Relaxed structures from a DFT study of NO adsorbed on β-Si3N4(0001) with 6.0 OH and 6.0 NH per nm²

They can include metastable forms and reference structures, such as a clean host or a free molecule. Learned potentials proposed many of the starting structures, and made any amorphous part.

A slab (H36N61O10Si45, net moment 1 μB), relaxed in r2SCAN+rVV10 with the first 60 atoms held:
152
Lattice="13.1581 0 0 -6.5791 11.3953 0 0 0 25" pbc="T T F"
H 10.907 0.976 5
H 6.859 1.361 5
H 1.971 1.461 5
H 4.328 4.775 5
H 0.28 5.159 5
H 8.55 5.26 5
H -2.251 8.573 5
H 6.859 8.957 5
H 1.971 9.058 5
H 4.546 1.866 5.36
H -0.657 2.727 5.36
H 9.268 3.005 5.359
H -2.033 5.664 5.36
H 5.922 6.525 5.36
H 2.689 6.803 5.359
H 4.546 9.463 5.36
H -0.657 10.323 5.36
H -3.89 10.602 5.359
N 8.772 0 6.197
Si 10.487 0.212 6.197
Si 7.731 1.379 6.197
Si 1.52 2.207 6.197
N -0.203 2.392 6.197
N 4.609 2.426 6.197
N 8.752 2.779 6.197
N 2.193 3.798 6.197
Si 3.908 4.011 6.197
Si 1.152 5.177 6.197
Si 8.099 6.006 6.197
N -1.97 6.225 6.197
N 6.376 6.191 6.197
N 2.173 6.577 6.197
N -4.386 7.597 6.197
Si -2.672 7.809 6.197
Si 7.731 8.975 6.197
Si 1.52 9.804 6.197
N -0.203 9.989 6.197
N 4.609 10.023 6.197
N -4.406 10.375 6.197
N 4.386 0 7.649
N 10.985 1.02 7.649
N 1.97 1.372 7.649
N 6.782 1.406 7.649
Si 5.059 1.591 7.649
Si -1.152 2.42 7.649
Si 9.251 3.586 7.649
N -2.193 3.799 7.649
N 4.406 4.818 7.649
N 0.203 5.205 7.649
N 8.549 5.171 7.649
Si -1.52 5.389 7.649
Si 5.427 6.218 7.649
Si 2.672 7.384 7.649
N 4.386 7.597 7.649
N -2.173 8.617 7.649
N 1.97 8.969 7.649
N 6.782 9.003 7.649
Si 5.059 9.188 7.649
Si -1.152 10.017 7.649
Si -3.908 11.183 7.649
N 8.773 0 9.12
Si 10.493 0.199 9.099
Si 7.74 1.39 9.097
Si 1.504 2.209 9.098
N -0.222 2.397 9.101
N 4.613 2.408 9.1
N 8.764 2.792 9.099
N 2.193 3.798 9.119
Si 3.913 3.997 9.098
Si 1.161 5.189 9.098
Si 8.085 6.009 9.098
N -1.966 6.207 9.1
N 6.358 6.195 9.101
N 2.187 6.589 9.1
N -4.386 7.598 9.117
Si -2.666 7.795 9.098
Si 7.74 8.988 9.098
Si 1.505 9.806 9.098
N -0.221 9.994 9.1
N 4.613 10.005 9.1
N -4.393 10.388 9.1
N 1.942 1.376 10.549
N 6.797 1.422 10.546
N 4.416 4.792 10.55
N 0.22 5.226 10.549
N 8.526 5.177 10.55
N -2.163 8.592 10.548
N 1.944 8.972 10.549
N 6.798 9.024 10.548
N 10.995 0.994 10.55
Si 5.077 1.586 10.563
Si -1.166 2.405 10.565
Si 9.243 3.605 10.564
Si -1.501 5.386 10.564
Si 5.416 6.202 10.566
Si 2.666 7.402 10.564
Si 5.078 9.184 10.564
Si -1.165 10.002 10.563
Si -3.915 11.201 10.564
N 4.385 -0.001 10.664
N -2.194 3.799 10.664
N 4.387 7.596 10.666
Si 10.469 0.225 12.019
Si 7.731 1.358 12.01
Si 1.536 2.217 12.016
N -0.167 2.418 11.97
N 4.569 2.444 11.971
N 8.746 2.732 11.957
Si 3.891 4.02 12.017
Si 1.152 5.156 12.016
Si 8.119 6.014 12.018
N -2.009 6.245 11.97
N 6.414 6.21 11.973
N 2.178 6.531 11.97
Si -2.689 7.82 12.014
Si 7.73 8.955 12.015
Si 1.537 9.812 12.017
N -0.166 10.013 11.969
N 4.567 10.043 11.969
N -4.404 10.331 11.97
N 8.771 -0.001 12.146
N 2.193 3.797 12.142
N -4.386 7.598 12.135
H 4.104 1.823 12.633
H -0.475 3.127 12.636
H -2.47 5.625 12.635
H 2.946 6.441 12.635
H 6.109 6.921 12.638
H 4.106 9.422 12.635
H -3.635 10.239 12.634
H -0.474 10.723 12.634
H 9.476 2.692 12.667
H 6.026 1.959 13.249
H 1.869 0.441 13.254
O 10.925 1.085 13.327
O 6.75 1.314 13.318
O 2.063 1.389 13.32
H 11.843 1.392 13.261
O 4.343 4.888 13.322
O 0.172 5.115 13.32
H 5.262 5.194 13.257
O 8.659 5.22 13.337
H -0.552 5.758 13.253
H 1.868 8.036 13.256
O -2.237 8.69 13.319
O 6.75 8.91 13.319
H -1.318 8.993 13.255
O 2.061 8.985 13.322
H 6.027 9.553 13.255
H 8.416 4.287 13.388
N 8.485 2.623 15.177
O 8.8 1.805 15.912

A slab (H36N61O10Si45, net moment 1 μB), relaxed in r2SCAN+rVV10 with the first 60 atoms held:
152
Lattice="13.1581 0 0 -6.5791 11.3953 0 0 0 25" pbc="T T F"
H 10.907 0.976 5
H 6.859 1.361 5
H 1.971 1.461 5
H 4.328 4.775 5
H 0.28 5.159 5
H 8.55 5.26 5
H -2.251 8.573 5
H 6.859 8.957 5
H 1.971 9.058 5
H 4.546 1.866 5.36
H -0.657 2.727 5.36
H 9.268 3.005 5.359
H -2.033 5.664 5.36
H 5.922 6.525 5.36
H 2.689 6.803 5.359
H 4.546 9.463 5.36
H -0.657 10.323 5.36
H -3.89 10.602 5.359
N 8.772 0 6.197
Si 10.487 0.212 6.197
Si 7.731 1.379 6.197
Si 1.52 2.207 6.197
N -0.203 2.392 6.197
N 4.609 2.426 6.197
N 8.752 2.779 6.197
N 2.193 3.798 6.197
Si 3.908 4.011 6.197
Si 1.152 5.177 6.197
Si 8.099 6.006 6.197
N -1.97 6.225 6.197
N 6.376 6.191 6.197
N 2.173 6.577 6.197
N -4.386 7.597 6.197
Si -2.672 7.809 6.197
Si 7.731 8.975 6.197
Si 1.52 9.804 6.197
N -0.203 9.989 6.197
N 4.609 10.023 6.197
N -4.406 10.375 6.197
N 4.386 0 7.649
N 10.985 1.02 7.649
N 1.97 1.372 7.649
N 6.782 1.406 7.649
Si 5.059 1.591 7.649
Si -1.152 2.42 7.649
Si 9.251 3.586 7.649
N -2.193 3.799 7.649
N 4.406 4.818 7.649
N 0.203 5.205 7.649
N 8.549 5.171 7.649
Si -1.52 5.389 7.649
Si 5.427 6.218 7.649
Si 2.672 7.384 7.649
N 4.386 7.597 7.649
N -2.173 8.617 7.649
N 1.97 8.969 7.649
N 6.782 9.003 7.649
Si 5.059 9.188 7.649
Si -1.152 10.017 7.649
Si -3.908 11.183 7.649
N 8.772 0 9.12
Si 10.492 0.198 9.098
Si 7.739 1.391 9.099
Si 1.505 2.209 9.099
N -0.221 2.397 9.099
N 4.614 2.408 9.101
N 8.766 2.791 9.098
N 2.193 3.798 9.119
Si 3.914 3.996 9.099
Si 1.162 5.189 9.098
Si 8.083 6.008 9.098
N -1.965 6.208 9.099
N 6.357 6.195 9.101
N 2.187 6.59 9.101
N -4.387 7.597 9.119
Si -2.666 7.796 9.098
Si 7.739 8.988 9.098
Si 1.505 9.806 9.099
N -0.221 9.993 9.101
N 4.613 10.005 9.1
N -4.393 10.388 9.1
N 10.995 0.994 10.549
N 0.221 5.228 10.549
N 8.521 5.174 10.548
N 1.942 1.376 10.551
N 6.8 1.43 10.551
Si 5.079 1.585 10.564
Si -1.165 2.405 10.562
Si 9.247 3.606 10.56
N 4.416 4.79 10.551
Si -1.499 5.386 10.561
Si 5.413 6.202 10.565
Si 2.665 7.404 10.565
N -2.165 8.591 10.551
N 1.945 8.975 10.55
N 6.799 9.026 10.55
Si 5.078 9.184 10.565
Si -1.165 10.001 10.565
Si -3.914 11.202 10.564
N -2.191 3.799 10.657
N 4.386 7.597 10.664
N -2.193 11.394 10.659
Si 10.469 0.223 12.018
Si 7.735 1.364 12.017
Si 1.534 2.218 12.018
N -0.169 2.421 11.967
N 4.566 2.44 11.972
N 8.767 2.733 11.963
Si 3.889 4.017 12.018
Si 1.152 5.158 12.016
Si 8.114 6.013 12.015
N -2.012 6.239 11.967
N 6.411 6.215 11.971
N 2.178 6.533 11.97
Si -2.691 7.814 12.015
Si 7.732 8.956 12.016
Si 1.535 9.816 12.018
N -0.166 10.012 11.967
N 4.567 10.042 11.97
N -4.399 10.33 11.97
N 8.771 0.002 12.148
N 2.192 3.798 12.143
N 8.77 7.594 12.139
H 4.109 1.813 12.636
H 9.535 2.646 12.629
H -0.476 3.131 12.632
H -2.473 5.618 12.632
H 2.946 6.443 12.635
H 6.106 6.926 12.635
H 4.105 9.421 12.635
H -3.629 10.249 12.634
H -0.495 10.685 12.658
H 6.024 1.999 13.207
H 1.873 0.441 13.251
O 10.926 1.091 13.322
O 2.048 1.392 13.326
O 6.76 1.372 13.325
H 11.845 1.397 13.255
H 8.448 4.237 13.254
O 4.346 4.885 13.322
O 0.172 5.117 13.32
H 5.263 5.193 13.254
O 8.641 5.186 13.319
H -0.553 5.758 13.254
H 1.866 8.04 13.258
O -2.247 8.666 13.333
O 6.753 8.915 13.322
H -1.332 8.982 13.294
O 2.061 8.989 13.323
H 6.029 9.557 13.257
N -1.851 11.277 14.485
O 4.474 0.236 15.543

A slab (H36N61O10Si45, net moment 1 μB), relaxed in r2SCAN+rVV10 with the first 60 atoms held:
152
Lattice="13.1581 0 0 -6.5791 11.3953 0 0 0 25" pbc="T T F"
H 10.907 0.976 5
H 6.859 1.361 5
H 1.971 1.461 5
H 4.328 4.775 5
H 0.28 5.159 5
H 8.55 5.26 5
H -2.251 8.573 5
H 6.859 8.957 5
H 1.971 9.058 5
H 4.546 1.866 5.36
H -0.657 2.727 5.36
H 9.268 3.005 5.359
H -2.033 5.664 5.36
H 5.922 6.525 5.36
H 2.689 6.803 5.359
H 4.546 9.463 5.36
H -0.657 10.323 5.36
H -3.89 10.602 5.359
N 8.772 0 6.197
Si 10.487 0.212 6.197
Si 7.731 1.379 6.197
Si 1.52 2.207 6.197
N -0.203 2.392 6.197
N 4.609 2.426 6.197
N 8.752 2.779 6.197
N 2.193 3.798 6.197
Si 3.908 4.011 6.197
Si 1.152 5.177 6.197
Si 8.099 6.006 6.197
N -1.97 6.225 6.197
N 6.376 6.191 6.197
N 2.173 6.577 6.197
N -4.386 7.597 6.197
Si -2.672 7.809 6.197
Si 7.731 8.975 6.197
Si 1.52 9.804 6.197
N -0.203 9.989 6.197
N 4.609 10.023 6.197
N -4.406 10.375 6.197
N 4.386 0 7.649
N 10.985 1.02 7.649
N 1.97 1.372 7.649
N 6.782 1.406 7.649
Si 5.059 1.591 7.649
Si -1.152 2.42 7.649
Si 9.251 3.586 7.649
N -2.193 3.799 7.649
N 4.406 4.818 7.649
N 0.203 5.205 7.649
N 8.549 5.171 7.649
Si -1.52 5.389 7.649
Si 5.427 6.218 7.649
Si 2.672 7.384 7.649
N 4.386 7.597 7.649
N -2.173 8.617 7.649
N 1.97 8.969 7.649
N 6.782 9.003 7.649
Si 5.059 9.188 7.649
Si -1.152 10.017 7.649
Si -3.908 11.183 7.649
N 8.772 -0.001 9.119
Si 10.492 0.198 9.098
Si 7.74 1.39 9.098
Si 1.504 2.209 9.099
N -0.221 2.398 9.099
N 4.615 2.409 9.1
N 8.765 2.791 9.099
N 2.193 3.798 9.12
Si 3.913 3.997 9.099
Si 1.161 5.189 9.098
Si 8.083 6.008 9.098
N -1.965 6.208 9.099
N 6.357 6.196 9.101
N 2.187 6.59 9.1
N -4.386 7.597 9.119
Si -2.666 7.796 9.098
Si 7.74 8.988 9.098
Si 1.504 9.806 9.098
N -0.221 9.994 9.1
N 4.614 10.005 9.101
N -4.393 10.389 9.101
N 10.996 0.994 10.548
N 0.221 5.227 10.549
N 8.52 5.175 10.549
N 1.94 1.376 10.551
N 6.801 1.427 10.551
Si 5.08 1.588 10.565
Si -1.167 2.407 10.56
Si 9.243 3.606 10.561
N 4.414 4.793 10.551
Si -1.5 5.386 10.562
Si 5.413 6.202 10.565
Si 2.665 7.403 10.565
N -2.163 8.591 10.55
N 1.942 8.972 10.55
N 6.801 9.026 10.551
Si 5.08 9.184 10.565
Si -1.165 10.002 10.563
Si -3.912 11.203 10.564
N 4.387 0.001 10.659
N -2.195 3.8 10.658
N 4.386 7.597 10.664
Si 10.472 0.222 12.016
Si 7.736 1.36 12.015
Si 1.53 2.218 12.017
N -0.172 2.428 11.964
N 4.57 2.446 11.967
N 8.761 2.735 11.967
Si 3.89 4.018 12.018
Si 1.151 5.157 12.018
Si 8.116 6.016 12.016
N -2.012 6.24 11.967
N 6.412 6.217 11.97
N 2.178 6.531 11.97
Si -2.687 7.816 12.017
Si 7.734 8.957 12.018
Si 1.536 9.816 12.016
N -0.168 10.018 11.97
N 4.571 10.042 11.971
N -4.396 10.332 11.972
N 8.775 0 12.14
N 2.192 3.796 12.148
N -4.385 7.596 12.142
H 9.529 2.646 12.632
H -0.479 3.136 12.629
H -2.474 5.619 12.632
H 2.946 6.441 12.635
H 6.105 6.927 12.635
H 4.107 9.422 12.635
H -3.624 10.249 12.635
H -0.484 10.725 12.634
H 4.149 1.824 12.656
H 1.838 0.419 13.207
O 10.925 1.092 13.32
O 6.777 1.319 13.334
O 2.013 1.369 13.324
H 11.843 1.4 13.254
H 6.045 1.953 13.293
H 8.448 4.239 13.254
O 4.343 4.888 13.323
O 0.171 5.118 13.321
H 5.262 5.193 13.258
O 8.641 5.188 13.32
H -0.553 5.761 13.254
H 1.867 8.039 13.256
O -2.23 8.675 13.326
O 6.755 8.918 13.322
H -1.318 8.998 13.252
O 2.06 8.988 13.321
H 6.029 9.559 13.255
N 4.331 0.338 14.489
O -2.411 11.319 15.543
